Simulation summary

compound; case; theory; remark; ΔE‡ for 10 Å migration from the lowest-energy site [eV]
interstitial Mo in amorphous HfSiO4; defect charge 0, ensemble average over cells; r²SCAN; "not checked against measurements; a learned potential made the glass; charge or spin leaves the guest in some cells; an electronic state is unsure"; 2.07
interstitial Al in amorphous Ta3N5; defect charge +3, ensemble average over cells; HSE06 on r2SCAN geometries; "not checked against measurements; a learned potential made the glass; a lower path may be missing"; 3.07
one excess Co atom in methyl-terminated silicate glass (SiCOH) having 2 methyl groups per 3 Si atoms; defect charge +1, ensemble average over cells; DD-PBE0 on r2SCAN geometries; "not checked against measurements; the glass is a bond-switching model"; 0.80
silver interstitial in amorphous hydrogenated silicon, 10 at.% hydrogen; defect charge +1, ensemble average over cells; r2SCAN+rVV10 on r2SCAN geometries; "not checked against measurements; a learned potential made the glass"; 1.15
interstitial Li in amorphous Na2Si2O5; defect charge +1, ensemble average over cells; PBEsol on r2SCAN geometries; "not checked against measurements; a learned potential made the glass"; 1.22
one excess Na atom in methyl-terminated silicate glass (SiCOH) having 2 methyl groups per 3 Si atoms; defect charge +1, ensemble average over cells; r2SCAN+rVV10 on r2SCAN geometries; "not checked against measurements; the glass is a bond-switching model"; 0.80
Li-atom interstitial in amorphous SiCN:H film material with hydrogen concentration of 39 at.%; defect charge +1, ensemble average over cells; r²SCAN; "not checked against measurements; the glass is a bond-switching model"; 1.07
interstitial Zn in amorphous AlN; defect charge 0, ensemble average over cells; DD-PBE0 on r2SCAN geometries; "not checked against measurements; a learned potential made the glass; a lower path may be missing"; 2.94